According to r²SCAN, Na$_{\mathrm{In}}$ in bixbyite In$_2$O$_3$ (net charge 0, at the In lattice position having 6 O atoms 2.13 to 2.23 Å away) has a Bader partial charge q on one indium atom lying 3.9 Å from the defect center of 1.93 e and an avg. Bader charge (2 O sites, 4.2 Å from defect center) of -1.28 e.
According to optB88-vdW//r²SCAN+rVV10, the reaction Ru(tmm)(CO)3 → Ru(tmm)(CO)2* + CO* (Ru(tmm)(CO)3 = tricarbonyl(trimethylenemethane)ruthenium) at a full inhibitor layer of methanethiol (bound by MeSH → CH3S* + ½ H2; 6.2 per nm²) on clean TiN (100) facet (simulation cell cross-section 1.78 nm²) (remark: not checked against measurements) has a final-state energy with products adsorbed, relative to reactants at infinite separation of 0.88 eV.
At the r²SCAN-D4/SMD//B3LYP-D4 with no outer waters level, the aqueous equilibrium [Pt(H2O)4]²⁺ + C2H3N3 ⇌ [Pt(C2H3N3)(H2O)3]²⁺ + H2O (ligand, in any protonation state: 1,2,4-triazole) (remark: the same calculation in ωB97M-V/SMD missed its lab check; the method's mean absolute error on like measurements is 8.8 log units) shows a binding constant expressed as log10 K at 25 °C of 13.4.
At the LAK on r²SCAN geometries level, an O atom (bonded to 3 In at 2.10 to 2.14 Å) in amorphous In-Ga-Zn oxide (In:Ga:Zn = 3:2:1) (defect-free, quenched sample 1) (remark: such values missed their lab check; a learned potential made the glass) shows a C_Q (e²qQ/h) of ¹⁷O of 4.94 MHz.
According to LC-ωPBE-D3(BJ)/SMD//B3LYP-D4, the aqueous-phase attack of the HF$_2$⁻ ion that cleaves the Si–N bond of Si(NHSiH$_3$)$_2$(OH)-NHSiH$_3$ (a cluster representing silicon nitride) (3 additional explicit water molecules, 1 M etchant, associative mechanism) (remark: this method missed its lab check; ωB97M-V's Si-N barriers are far below those from measured etch rates) has a maximum Gibbs energy rise from the reactants or any minimum to a later transition state at 25 °C of 61.3 kJ/mol and a log10(k$_{Eyring}$/s⁻¹) per bond at 25 °C with 1 mol/L etchant of 2.0.
According to RPBE on r²SCAN geometries, an Sn atom occupying an Ta site in amorphous Cu$_{50}$Ta$_{50}$ (avg. over sites) (remark: not checked against measurements; a learned potential made the glass; only 2 sites gave a value) has a site-substitution energy against elemental bulk Sn and Ta of 0.17 eV.
According to BEEF-vdW on rev-vdW-DF2 geometries, an ordered monolayer of the carboxylic acid C11H5F17O2 (R-COOH → RCOO* + ½ H2, R = 1H,1H,2H,2H-perfluorodecyl) on clean Ru(0001) (remark: not checked against measurements; a small difference, which magnifies errors) has a differential reaction energy per molecule from 2.27 to 2.65 molecules/nm² (negative = favorable) of -3.1 eV and a differential reaction energy per molecule from 2.65 to 3.17 molecules/nm² (negative = favorable) of -1.8 eV.
According to DD-PBE0, an O vacancy in amorphous In-Ga-Zn oxide (In:Ga:Zn = 5:1:6) (mean over sites, Fermi level at the conduction band minimum, against ½O2) (remark: a learned potential made the glass; not checked against measurements; some of its traps are shallow in r2SCAN, and may ionise in a larger cell) has an E$_f$ (q = 0) of 3.21 eV.
At the r²SCAN ΔSCF level, a nearest-neighbor B$_{\mathrm{C}}$–F$_{\mathrm{i}}$ pair in 4H-SiC (4H polytype, charge 0, on the C site with 4 Si at 1.89 Å, atom: B with 1 F at 1.48 Å and 3 Si at 1.90 to 1.92 Å, part of the defect) (remark: such values missed their lab check, which had only other elements) shows a B 1s BE shift referenced to the boron-on-silicon defect with charge -1 of -1.71 eV, an initial-state term of ΔE$_B$(B 1s) (reference: B on the Si site, defect charge -1) of -1.83 eV and a final-state component of the B 1s CLS (vs. B_Si with q = -1) of 0.12 eV.
According to r²SCAN+rVV10, Cu(110) slab, initially bare, with O surface coverage of 16.7 atoms per square nanometre (0.72 nm^2 surface supercell) (remark: a rebuilt layer, which a real surface needn't reach; r2SCAN+rVV10's magnetism here may be an artefact) has a total number of ruptured back bonds in the cell of 46.
At the r²SCAN + spin-orbit coupling level, La$_3$Pd$_5$Si (Imma) (structure optimized with r2SCAN, axes chosen so that b > c > a) shows a mean Fermi velocity v$_F$ of 3.22 ×10⁵ m/s.
According to rev-vdW-DF2, P(CH3)3 adsorbed on Al-terminated θ-CuAl2(001) precovered with 10.9 Al per nm² (cell cross-section 1.46 nm^2) has a d$_{min}$(P–Al), adsorbate P to surface Al of 2.43 Å and a d$_{max}$(C-P) within the adsorbate of 1.83 Å.